crystal & space group & case & method & remark & result \\
\hline
Ba$_2$Ca$_3$Ag$_2$ & C2/m & - & rev-vdW-DF2 & doubtful: it relaxed to a cell whose proportions differ from the given one's by over 8% & volume per atom 37.9 A^3/atom \\
Ni$_3$AgSn$_2$Sb(010) & Cm & d$_{slab}$ = 10.3 Å & HSE06 & - & work function 4.59 eV \\
Sr$_2$PdO$_4$(010) & Pbam & d$_{slab}$ = 9.8 Å & PBEsol & - & EA 3.13 eV \\
Nb2AgAuIn2 & Amm2 & - & PBEsol+DMFT & - & largest local d moment surviving at long times in the paramagnet 0.423 μ_B; largest instantaneous d-shell moment m$_{inst}$ 1.855 μ_B; ratio of the quasiparticle effective mass to the band mass 1.279 \\